Task: estimate the ωB97X-D3(BJ) result for gaseous GaMe(SiMe3) (name: methyl(trimethylsilyl)gallium).
Answer: Ga Hirshfeld charge 0.20 e, Hirshfeld charge on the CH₃ ligand -0.17 e, Hirshfeld charge on the trimethylsilyl ligand -0.03 e, Ga Hirshfeld spin population 0.71, spin population on the CH₃ ligand from Hirshfeld analysis 0.09 and Hirshfeld spin population on the trimethylsilyl ligand 0.20

Q: What does ωB97X-D3(BJ) give for gaseous GaMe2(SiMe3)⁻ (doublet, anion of: dimethyl(trimethylsilyl)gallium)?
A: The Ga Hirshfeld charge is 0.00 e, the net Hirshfeld charge of each methyl (CH3) ligand is -0.33 e, the Hirshfeld charge on the trimethylsilyl ligand is -0.35 e, the Ga Hirshfeld spin population is 0.68, the sum of Hirshfeld atomic spin populations within each CH3 ligand is 0.08 and the Hirshfeld spin population on the trimethylsilyl ligand is 0.17.